First-principles data

When the F_i–Zn_Ga center in wurtzite GaN in #186 (charge -1, spin 1/2, about Cs symmetry, nucleus: Ga with 4 N at 1.94 to 1.95 Å, 4.14 Å from the atom with the most spin, mean of 2 alike) is calculated with HSE06 hybrid DFT, the ⁶⁹Ga nuclear quadrupole coupling eQV_zz/h is 1.69 MHz, the asymmetry parameter of the electric-field-gradient (EFG) tensor is 0.42, the spin density integrated over the atom's Voronoi cell is 0.002 electrons, the site-projected net spin of p character (PAW sphere) is 0.001 electrons and the d-projected spin magnetization within the atom's PAW sphere is 0.001 electrons.